DFT results

According to HSE06, Pb$_{Al}$ in cubic Cu$_{4}$Al (P2$_{1}$3) (25% Pb doping) has an electronic DOS in a window of about ±0.4 eV centered on the Fermi energy of 0.174 states/eV per atom.
At the OFR2 level, W$_{Nb}$ in tetragonal YNb$_{2}$Al$_{4}$ (I4/mmm) (site fraction 1/8) shows an electronic DOS in a window of about ±0.4 eV centered on the Fermi energy of 0.519 states/eV per atom.
According to r2SCAN, W$_{Mn}$ (site 1 of 2) in tetragonal Mn$_{2}$FeNi (I-4m2) (site fraction 1/16) has an electronic DOS in a window of about ±0.4 eV centered on the Fermi energy of 0.806 states/eV per atom and a spin polarisation of the electronic states near the Fermi level of -49.77 %.
At the HSEsol level, hexagonal CrCoGe (P6$_{3}$/mmc) shows an electronic DOS in a window of about ±0.4 eV centered on the Fermi energy of 0.391 states/eV per atom, a spin polarisation of the electronic states near the Fermi level of 15.22 % and a largest atomic spin magnetic moment of 3.129 μB.
According to HSEsol, Na$_{Zr}$ (14-fold site) in hexagonal Zr$_{5}$Ga$_{4}$ (P6$_{3}$/mcm) (site fraction 1/20) has an electronic DOS in a window of about ±0.4 eV centered on the Fermi energy of 0.655 states/eV per atom.
According to r²SCAN+rVV10+SOC, S$_{Se}$ in tetragonal NiCo$_{2}$Se$_{4}$ (I4$_{1}$/amd) (site fraction 1/16) has an electronic DOS in a window of about ±0.4 eV centered on the Fermi energy of 0.526 states/eV per atom.
At the LDA (VWN) level, Ce substituting for Zr in rock-salt ZrN (Fm-3m) (1 in 16) shows an electronic DOS in a window of about ±0.4 eV centered on the Fermi energy of 0.378 states/eV per atom.
According to mBEEF, Re$_{Mo}$ in monoclinic VMoSb$_{4}$ (Cm) (site fraction 1/6) has an electronic DOS in a window of about ±0.4 eV centered on the Fermi energy of 0.513 states/eV per atom.
At the r2SCAN level, tetragonal HfNi$_{4}$Si$_{2}$ (P4$_{2}$/mnm) shows an electronic DOS in a window of about ±0.4 eV centered on the Fermi energy of 0.716 states/eV per atom.
At the SOGGA level, Bi$_{Ge}$ (site 1 of 3) in tetragonal Ba$_{2}$MgAu$_{3}$Ge$_{4}$ (P-4m2) (site fraction 1/16) shows an electronic DOS in a window of about ±0.4 eV centered on the Fermi energy of 0.376 states/eV per atom.
At the WC level, V$_{Sn}$[0] in monoclinic ZnSn$_{4}$ (C2/c) (30 atoms per supercell) shows an electronic DOS in a window of about ±0.4 eV centered on the Fermi energy of 0.474 states/eV per atom.
According to PBEsol, tetragonal Pt$_{4}$NiPd$_{3}$Ge$_{4}$ (I-42m) has an electronic DOS in a window of about ±0.4 eV centered on the Fermi energy of 0.234 states/eV per atom.
At the PBEsol level, Ru substituting for Ir (site 1 of 2) in NbWIr3Co3 (Amm2) (1 in 12) shows an electronic DOS in a window of about ±0.4 eV centered on the Fermi energy of 0.738 states/eV per atom, a spin polarisation of the electronic states near the Fermi level of -0.19 %, a total magnetization of the cell of 0.371 μB and a largest atomic spin magnetic moment of 0.126 μB.
According to HSEsol, Mg$_{Mn}$ in tetragonal MnZnGa$_{2}$ (P4/mmm) (site fraction 1/8) has an electronic DOS in a window of about ±0.4 eV centered on the Fermi energy of 0.218 states/eV per atom, a spin polarisation of the electronic states near the Fermi level of 6.14 %, a total magnetization of the cell of 4.142 μB and a largest atomic spin magnetic moment of 4.073 μB.
According to PBEsol, Hf$_{Nb}$ in A15 Nb$_{3}$Pt (Pm-3n) (site fraction 1/24) has an electronic DOS in a window of about ±0.4 eV centered on the Fermi energy of 1.057 states/eV per atom.
At the rVV10 level, Bi$_{Te}$ (next to 3 Mn and 1 Pd) in rhombohedral MnPdTe$_{2}$ (R3m) (site fraction 1/14) shows an electronic DOS in a window of about ±0.4 eV centered on the Fermi energy of 0.540 states/eV per atom, a spin polarisation of the electronic states near the Fermi level of 20.76 %, a total magnetization of the cell of 24.07 μB and a largest atomic spin magnetic moment of 3.731 μB.
At the vdW-DF-cx level, V$_{Ba}$[0] (site 3 of 3) in monoclinic Ba$_{5}$LaO$_{6}$ (C2/m) (36 atoms per supercell) shows an electronic DOS in a window of about ±0.4 eV centered on the Fermi energy of 0.111 states/eV per atom.
At the PBEsol level, C substituting for P in Ni5ZnP (P4/mmm) (1 in 4) shows an electronic DOS in a window of about ±0.4 eV centered on the Fermi energy of 0.999 states/eV per atom.
According to r2SCAN, orthorhombic Y$_{3}$Si (Pnma) has an electronic DOS in a window of about ±0.4 eV centered on the Fermi energy of 1.097 states/eV per atom.
At the LDA level, Ta substituting for Nb in NbVMo6 (P4/mmm) (1 in 4) shows an electronic DOS in a window of about ±0.4 eV centered on the Fermi energy of 0.557 states/eV per atom.
At the HSE03 level, a neutral Ge vacancy (site 4 of 7) in SnGe11 (R3) (48-atom cell) shows an electronic DOS in a window of about ±0.4 eV centered on the Fermi energy of 0.135 states/eV per atom.
At the PBEsol level, Pt$_{Rh}$[0] in trigonal Mg$_{3}$RhPt$_{2}$In$_{3}$ (P31m) (54 atoms per supercell) shows an electronic DOS in a window of about ±0.4 eV centered on the Fermi energy of 0.428 states/eV per atom.
At the PBEsol level, V$_{Au}$[0] in cubic AuAl$_{7}$ (Fm-3m) (64 atoms per supercell) shows an electronic DOS in a window of about ±0.4 eV centered on the Fermi energy of 0.387 states/eV per atom.
At the HISS level, Ga$_{Ti}$ (11-fold site) in omega-phase Ti (site fraction 1/36) shows an electronic DOS in a window of about ±0.4 eV centered on the Fermi energy of 0.527 states/eV per atom.